Calculated properties

With r2SCAN+U, we obtain for ordered Sr₃.₅Ca₀.₅CoFe₃O₁₂ in Amm2 a cobalt site moment of 2.59 μ_B.
With DFT (r2SCAN), we obtain for RhMnLaSi₂ in I4̄m2 a formation energy per atom of -0.88 eV atom⁻¹.
With DFT (r2SCAN), we obtain for TaYON₂ in P1̄ a cell volume per atom of 12.3 A^3/atom.
With DFT (r2SCAN), we obtain for Ca2AgZn in Amm2 a cell volume per atom of 26.6 A^3/atom.